Simulation summary

* Hf2Si2PBr (P4mm): PET-OMAD-S (machine-learned potential) compression modulus 120 GPa